Computed values

## monoclinic Hf$_{2}$IrPdSi$_{2}$ [P2$_{1}$/c], superlattice, 2/2 stacking
DFT-HSE06 results
calculated band gap: 0.0 eV